Calculated properties

[r2SCAN+SOC] α-cristobalite GeO2 in P41212, electrons: Seebeck coefficient S at T = 300 K and doping concentration 1e+18 cm⁻³ = -391 μV K⁻¹, Seebeck coefficient S at T = 300 K and doping concentration 1e+19 cm⁻³ = -201 μV K⁻¹, Seebeck coefficient S at T = 300 K and doping concentration 1e+20 cm⁻³ = -62 μV K⁻¹